{"compound": "orthorhombic MnCoSi", "space_group": "Pnma", "system": "dilute P solute", "method": "r2SCAN", "remark": "it replaces Si", "enthalpy of solution at saturation [eV]": 0.15, "solute-induced volume change [Å³ per solute atom]": -1.5}
{"compound": "ditungsten nitride", "space_group": "P6₃/mmc, hexagonal", "system": "dilute Ag dopant", "method": "r2SCAN", "remark": "it replaces W", "enthalpy of solution at saturation [eV]": 2.00, "solute-induced volume change [Å³ per solute atom]": 1.2}
{"compound": "dysprosium iron carbide DyFeC₂", "space_group": "Amm2, orthorhombic", "system": "dilute Al dopant", "method": "r2SCAN", "remark": "it replaces Fe", "enthalpy of solution at saturation [eV]": 1.30, "solute-induced volume change [Å³ per solute atom]": 2.5}
{"compound": "Hf3Al3N", "space_group": "Fd-3m", "system": "dilute Ba solute", "method": "r2SCAN", "remark": "it replaces Hf", "enthalpy of solution at saturation [eV]": 4.43, "solute-induced volume change [Å³ per solute atom]": 15.8}
{"compound": "platinum telluride PtTe", "space_group": "R-3m, rhombohedral", "system": "dilute Al dopant", "method": "r2SCAN+rVV10", "remark": "it replaces Te", "enthalpy of solution at saturation [eV]": 1.94, "solute-induced volume change [Å³ per solute atom]": 0.1}
{"compound": "1T-HfTe2", "space_group": "P-3m1", "system": "dilute Al solute", "method": "r2SCAN+rVV10", "remark": "it replaces Hf", "enthalpy of solution at saturation [eV]": 0.52, "solute-induced volume change [Å³ per solute atom]": -1.5}
{"compound": "niobium nickel nitride Nb₄Ni₂N", "space_group": "Fd-3m, cubic", "system": "dilute Y dopant", "method": "r2SCAN", "remark": "it replaces Nb", "enthalpy of solution at saturation [eV]": 1.19, "solute-induced volume change [Å³ per solute atom]": 7.3}
{"compound": "MAX-phase chromium aluminum carbide", "system": "dilute Te dopant", "method": "r2SCAN", "remark": "it replaces Al", "enthalpy of solution at saturation [eV]": 2.32, "solute-induced volume change [Å³ per solute atom]": 6.2}
{"compound": "nickel monosilicide", "space_group": "Pmmn, orthorhombic", "system": "dilute P dopant", "method": "r2SCAN", "remark": "it replaces Si", "enthalpy of solution at saturation [eV]": 0.72, "solute-induced volume change [Å³ per solute atom]": 0.2}
{"compound": "MnCoGe", "space_group": "P3m1", "system": "dilute Zr solute", "method": "r2SCAN", "remark": "it replaces Mn", "enthalpy of solution at saturation [eV]": 1.01, "solute-induced volume change [Å³ per solute atom]": 8.1}
{"compound": "ScPtZn", "space_group": "Cmcm", "system": "dilute Ru solute", "method": "r2SCAN", "remark": "it replaces Pt", "enthalpy of solution at saturation [eV]": 0.32, "solute-induced volume change [Å³ per solute atom]": -1.7}
{"compound": "Zr3V3C", "space_group": "Fd-3m", "system": "dilute Nb solute", "method": "r2SCAN", "remark": "it replaces V", "enthalpy of solution at saturation [eV]": 0.16, "solute-induced volume change [Å³ per solute atom]": 2.7}
{"compound": "Hf3Si2", "space_group": "P4/mbm", "system": "dilute B solute on Si's site", "method": "r2SCAN", "enthalpy of solution at saturation [eV]": 1.30, "solute-induced volume change [Å³ per solute atom]": -8.2}
{"compound": "TaW7", "space_group": "P4/mmm", "system": "dilute Ba solute", "method": "r2SCAN", "remark": "it replaces Ta", "enthalpy of solution at saturation [eV]": 7.23, "solute-induced volume change [Å³ per solute atom]": 6.0}
{"compound": "Cr5Ge3", "space_group": "I4/mcm", "system": "dilute As solute", "method": "r2SCAN", "remark": "it replaces Ge", "enthalpy of solution at saturation [eV]": 0.46, "solute-induced volume change [Å³ per solute atom]": 2.1}
{"compound": "bismuth selenide Bi₃Se₄", "space_group": "R-3m, rhombohedral", "system": "dilute Si dopant", "method": "r2SCAN+rVV10", "remark": "it replaces Se", "enthalpy of solution at saturation [eV]": 0.33, "solute-induced volume change [Å³ per solute atom]": -12.8}